formula  case  theory  remark  r<sub>min</sub>(Cu-Cu) within the cluster [angstrom]  minimum distance to surface O atoms [angstrom]  Bader charge transfer from the cluster to the support (positive when the cluster loses electrons) [e]  cluster net spin magnetic moment from Hirshfeld analysis [μB]  cluster–substrate binding energy excluding the relaxation of the detached cluster (positive = bound) [eV]
a 3-atom Cu cluster on bare MgO(100)  lowest flat-lying form  r²SCAN+rVV10  the flat form isn't level  2.28  1.95  -0.26  0.8  2.37